DFT results

According to DFT (PBEsol), orthorhombic Al4 Co2 Cu1 Ni1 [Pmm2, orthorhombic] (remark: without LO-TO splitting) has an ω_max(Γ) of 371 1/cm.
At the HISS level, Ta3VO8 [I-42m] shows an average volume per atom of 10 A^3/atom.
According to DFT-LDA, tetragonal ordered MnIr2Ga0.5Al0.5 [P4/mmm, tetragonal] has a total magnetic moment per atom of 1.0 Bohr magnetons per atom.
At the TM level, cubic Ba1 Bi1 S3 [Pm-3m, cubic] shows a calculated band gap of 0.0 eV.
At the PET-OMAD-S (machine-learned potential) level, ε-Cu3Sn [Pmmn, orthorhombic] (uniaxially strained by -1.2% along [010]) shows a strain energy E_s of 0.690 meV atom⁻¹ and an applied uniaxial stress (σ > 0 for tension) of -1.367 GPa.
According to mBEEF, InAl3Sb2As2 [R3m] (-1.5% biaxial strain in the (0001) plane) has a calculated minimum vertical band gap of 0.166 eV.
At the DSH level, orthorhombic Cl2 F3 I1 Si1 [Cmce, orthorhombic] (under 0.5 GPa) shows a calculated minimum vertical band gap of 5.589 eV.
At the SG4 level, monoclinic Ge1 O5 Sc2 [C2/c, monoclinic] (uniaxially strained by -2% along [010]) shows a conduction-band effective mass of 0.93 mₑ.